Simulation summary

crystal & symmetry & system & theory & remark & result \\
\hline
lithium sodium carbonate (NaLiCO$_3$) & No. 1 & (011) face, top layer Li, then Li and O, from the bulk band edges & r2SCAN meta-GGA & - & ionization potential 5.3 eV \\
cuprite (cuprous oxide) & - & zinc substitutional on copper (Zn$_{\mathrm{Cu}}$) & r2SCAN with HSE06 band edges & further charges may be stable & zero phonon line (hole capture at charge 0) 1.29 eV; relaxation energy (hole capture at charge 0) 0.06 eV; emission peak if radiative (hole capture at charge 0) 1.23 eV; emission width at 300 K (hole capture at charge 0) 0.13 eV \\
A15 Ta$_3$Sb(110) & - & top layer half a plane of Sb, then Ta & r2SCAN meta-GGA & - & surface energy 2.1 J/m² \\
MgNi$_6$Si$_6$(10$\bar{1}$1) & No. 191 & top layer Mg, then Si and, on the other side, top layer Si, then 3 Ni & r2SCAN meta-GGA & - & mean surface energy 1.44 J/m²; mean tensile surface stress averaged over directions 2.8 N/m \\
scheelite lutetium niobate & No. 88 & tungsten substitutional on niobium (W$_{\mathrm{Nb}}$) & HSE06 hybrid DFT & further charges may be stable & transition level above valence band (+1/0) 3.90 eV; transition level below conduction band (+1/0) 1.45 eV \\
GeSb4S7 & P21/m & (103) surface, ending in S over S, half a plane of Ge2S2, Sb, Sb, S, Sb and S, from the bulk band edges & r2SCAN+rVV10 & - & electron affinity 4.4 eV \\
Sc3InO & Pm-3m & (110) surface, ending in 2 Sc over ScInO & r2SCAN meta-GGA & - & work function 3.0 eV \\
ordered Mg$_{0.5}$Zn$_{0.5}$Se & No. 156 & hydrogen in an interstitial position (H$_{\mathrm{i}}$) & r2SCAN+rVV10 with HSE06 band edges & - & transition level above valence band (+1/-1) 1.62 eV; transition level below conduction band (+1/-1) 1.15 eV \\
Cs5Sr & Cmmm & - & r2SCAN meta-GGA & - & formation energy 0.1 eV per atom \\
La$_{14}$MgIn & No. 123 & - & r2SCAN meta-GGA & - & nearest neighbours (La–In) 3.63 Å; nearest neighbours (La–La) 3.64 Å; nearest neighbours (La–Mg) 3.65 Å \\
barium monofluorophosphate (BaPO$_3$F) & No. 14 & (10$\bar{1}$) face, top layer OF, then F, from the bulk band edges & HSE06 hybrid DFT & - & ionization potential 7.7 eV \\
ordered Ge$_{0.25}$Si$_{0.75}$ & No. 115 & neutral germanium vacancy defect (Vac$_{\mathrm{Ge}}$), Ge-rich chemical potentials & r2SCAN meta-GGA & - & formation energy 4.0 eV \\